Calculated properties

Compound; Symmetry; Functional; Calculated VBM–CBM gap [eV]
ReVS₃Se; P3m1, trigonal; rev-vdW-DF2; 0.00
W2IrAg; Pmm2; PBEsol; 0.00